According to PBEsol, a single Co adatom on Mo(110) with Ru in a quarter of its top layer (remark: the same calculation in r2SCAN+rVV10 missed its lab check on metal adatoms; functionals disagree on its spin; the added element's arrangement is assumed) has an adatom binding energy relative to the free atom (negative = bound) of -5.201 eV.